Simulation summary

PBEsol predicts that InAu$_3$Sb [Pmmn] has an E$_f$ of -0.10 eV atom⁻¹. WC gives RbKO$_2$ [Aem2] (1/1 SL) an E$_f$ of -1.28 eV atom⁻¹.